## cobalt zirconium silicide (Co2ZrSi2) in I4/mmm
DFT-PBEsol results
density of states at the Fermi level: 0.477 states/eV per atom